{"compound": "RbLiZnS2 (rubidium lithium zinc sulfide)", "space_group": "C2/c, #15", "method": "HISS", "computed smallest direct gap [eV]": 4.320}
{"compound": "Hf4TiS6Se4", "space_group": "P3m1, #156", "system": "+1% uniaxial strain along [1-100], other dimensions held", "method": "r2SCAN+D3(BJ)", "average nearest-neighbor distance ⟨d_NN⟩ [Å]": 2.551, "smallest first-neighbour distance of selenium [Å]": 2.589, "first-shell Se bond distance (max.) [Å]": 2.667}
{"compound": "ZnAlCl4 (zinc aluminum chloride)", "space_group": "P-1, #2", "method": "HSE06+D3(BJ)", "computed bandgap energy [eV]": 4.48}
{"compound": "Ti3V3MoW2Co3", "space_group": "Imm2, #44", "method": "r²SCAN", "formation energy per atom [eV/atom]": -0.10}